First-principles data

Crystal  Space group  System  Method  Remark  Result
tetragonal Sc-Co-Ga compound Sc5Co4Ga  No. 123  -  DFT-PBEsol  -  density of electronic states g(E) within roughly 0.2 eV on either side of the Fermi level 0.508 states/eV per atom; maximum local spin moment 0.404 μ_B
hexagonal Hf2TlC (hafnium thallium carbide)  No. 194  -  vdW-DF2  -  density of electronic states g(E) within roughly 0.2 eV on either side of the Fermi level 0.275 states/eV per atom
monoclinic Ni3Si4 (nickel silicide)  No. 12  (001) facet, 4.5 Å thick  r2SCAN+rVV10  -  density of electronic states g(E) within roughly 0.2 eV on either side of the Fermi level 0.574 states/eV per atom
orthorhombic Ba-Ir-Pd-In compound Ba2IrPdIn4  No. 38  (010) facet, 4.5 Å thick  DFT (LDA)  -  density of electronic states g(E) within roughly 0.2 eV on either side of the Fermi level 0.613 states/eV per atom
CoNi3  P4/mmm  (110) surface, 6.9 Å film  vdW-DF2  -  density of electronic states g(E) within roughly 0.2 eV on either side of the Fermi level 1.400 states/eV per atom; spin polarization around the Fermi energy -75.36 %; maximum local spin moment 1.870 μ_B
hexagonal ordered InP0.5As0.5  No. 187  (11-20) facet, 9.7 Å thick  DFT-PBEsol  doubtful  density of electronic states g(E) within roughly 0.2 eV on either side of the Fermi level 0.397 states/eV per atom
orthorhombic Ag-Cu compound AgCu  No. 65  (001) facet, 6.9 Å thick  DFT-r2SCAN  doubtful: the k-mesh, or the interpolation on it, may be too coarse  density of electronic states g(E) within roughly 0.2 eV on either side of the Fermi level 0.225 states/eV per atom
tetragonal Pd-Ni compound Pd5Ni  No. 123  (101) facet, 5.3 Å thick  DFT-PBEsol  -  density of electronic states g(E) within roughly 0.2 eV on either side of the Fermi level 1.929 states/eV per atom; spin polarization around the Fermi energy -44.52 %; maximum local spin moment 0.992 μ_B
V  Fd-3m  -  DFT-PBEsol  -  density of electronic states g(E) within roughly 0.2 eV on either side of the Fermi level 1.444 states/eV per atom
V2MoS6  C2/m  -  HSE06+D3(BJ)  -  density of electronic states g(E) within roughly 0.2 eV on either side of the Fermi level 0.231 states/eV per atom
Pd3Te2  Ibam  (010) surface, 21.9 Å film  HSE12  -  density of electronic states g(E) within roughly 0.2 eV on either side of the Fermi level 0.445 states/eV per atom
V8AlGe2  C2/m  (100) surface, 10.8 Å film  HISS  -  density of electronic states g(E) within roughly 0.2 eV on either side of the Fermi level 0.330 states/eV per atom
orthorhombic Mg-Zn-Ga compound Mg5ZnGa6  No. 71  (001) facet, 19.0 Å thick  DFT-HSE06  -  density of electronic states g(E) within roughly 0.2 eV on either side of the Fermi level 0.336 states/eV per atom
trigonal VHfNbC3 (vanadium hafnium niobium carbide)  No. 156  (11-20) facet, 9.4 Å thick  HSE12s  -  density of electronic states g(E) within roughly 0.2 eV on either side of the Fermi level 0.328 states/eV per atom
hexagonal U-Os compound UOs2  No. 194  (10-10) facet, 4.7 Å thick  optPBE-vdW  -  density of electronic states g(E) within roughly 0.2 eV on either side of the Fermi level 2.130 states/eV per atom
hexagonal Co-Pt compound CoPt2  No. 189  (10-10) facet, 12.6 Å thick  DFT-HSE06  -  density of electronic states g(E) within roughly 0.2 eV on either side of the Fermi level 0.314 states/eV per atom; spin polarization around the Fermi energy -28.31 %; maximum local spin moment 2.506 μ_B
ordered In0.25Ga0.75  -  slab model of the (100) surface, approximately 8 Å in thickness, {110}-oriented with respect to the parent tetragonal axes  DFT-HSE06  -  density of electronic states g(E) within roughly 0.2 eV on either side of the Fermi level 0.319 states/eV per atom
orthorhombic Ti3GeC  No. 63  (110) facet, 6.0 Å thick  DFT-r2SCAN  -  density of electronic states g(E) within roughly 0.2 eV on either side of the Fermi level 0.781 states/eV per atom
Ta-Fe-Co compound Ta2Fe3Co  -  slab model of the (10-10) surface, approximately 12 Å thick, indexed in the ordered unit cell, with Mn on the outermost Fe sites  vdW-DF2  -  density of electronic states g(E) within roughly 0.2 eV on either side of the Fermi level 1.352 states/eV per atom; spin polarization around the Fermi energy -5.17 %; maximum local spin moment 2.666 μ_B
Ag8Cu  P-1  (001) surface, 6.1 Å film  r2SCAN+D3(BJ)-ATM  -  density of electronic states g(E) within roughly 0.2 eV on either side of the Fermi level 0.306 states/eV per atom
Nb2Se (niobium selenide)  -  slab model of the (100) surface, thickness ≈ 14 Å  optB88-vdW  -  density of electronic states g(E) within roughly 0.2 eV on either side of the Fermi level 0.537 states/eV per atom
RhSn4  I41/acd  (001) surface, 11.6 Å film  DFT-r2SCAN  -  density of electronic states g(E) within roughly 0.2 eV on either side of the Fermi level 0.422 states/eV per atom
monoclinic Ta-W-Mo compound Ta4W3Mo4  No. 12  (110) facet, 8.9 Å thick  r2SCAN+SOC  -  density of electronic states g(E) within roughly 0.2 eV on either side of the Fermi level 0.744 states/eV per atom
trigonal MgGeSb2  No. 156  (11-20) facet, 6.6 Å thick  DFT-PBEsol  -  density of electronic states g(E) within roughly 0.2 eV on either side of the Fermi level 0.743 states/eV per atom